Simulation summary

compound & space group & method & extinction coefficient k of the film at 532 nm & refractive index n of the film at 532 nm \\
\hline
Ge7 N10 Sr1 & Pc, No. 7 & r²SCAN with the gap of HSE06, with independent particles & 0.00 & 2.12 \\
Pb2HfGeO6 & R3m & r²SCAN with the gap of HSE06, with independent particles & 0.00 & 2.44 \\
Hf1 O6 Pb1 Sn1 Ti1 & R3m, No. 160 & r²SCAN with the gap of HSE06, with independent particles & 0.00 & 2.51 \\